We ran HSE on a Cl interstitial defect in rutile magnesium fluoride in No. 136 (remark: the guest may have taken a host atom's site) and found that its nearest-neighbor Cl-F distance (charge state +3) is 1.75 Å and its nearest-neighbor Cl-F distance (charge state +2) is 1.76 Å.

When a Cl atom occupying a F lattice site in alpha-aluminium fluoride is calculated with HSE, the nearest-neighbor Cl-F distance (charge state +2) is 1.66 Å, the displacement of Cl from the lattice site in charge state +2 is 1.05 Å, the nearest-neighbor Cl-Al distance (charge state +1) is 2.36 Å, the displacement of Cl from the lattice site in charge state +1 is 0.76 Å, the nearest-neighbor Cl-Al distance (charge state 0) is 2.18 Å and the displacement of Cl from the lattice site in charge state 0 is 0.58 Å.